inward diffusion of H at the ferromagnetic Ni(100) surface, 1.8 H atoms/nm², from its most stable site on the surface to that up to 2.15 Å deep, no tunneling
functional: r2SCAN+rVV10 + harmonic transition-state theory on rescaled rev-vdW-DF2 geometries and vibrations
remark: the same calculation in rev-vdW-DF2 missed its lab check
log₁₀ rate constant (s⁻¹) at 200 °C: -0.8
log₁₀ rate constant (s⁻¹) at 300 °C: 1.6
log₁₀ rate constant (s⁻¹) at 400 °C: 3.2

the reaction CH3C(O)2CHC(CH)O* + O* → CH3C(O)2CHC(C)O* + OH* on Rh(100)
functional: RPBE//rev-vdW-DF2
activation energy relative to the separately adsorbed reactants: 1.07 eV

surface reaction CH3CH2I* → C2H5* + I* over Ru(0001) in the presence of 2.5 adsorbed acac groups per nm², 1.59 nm² cell, acac: acetylacetonate
functional: harmonic transition-state theory on RPBE//rev-vdW-DF2
remark: any barrier to entering the layer is left out
log10(reaction probability per collision from the gas) at 300 °C, site blocking by the layer ignored: -15.2

a-In-Zn-O (cation ratio In:Zn = 5:1), In atom (bonded to 5 O; 2.98 Å from the defect) at interstitial H (charge +1; as a hydroxyl; nearest metals In at 2.6 Å, In at 2.7 Å, In at 2.8 Å, In at 2.9 Å and In at 3.0 Å)
functional: DFT-r2SCAN
remark: such values missed their lab check, which had only other elements; a learned potential made the glass
quadrupole coupling constant C_Q of ¹¹⁵In: -249 MHz
η (EFG): 0.63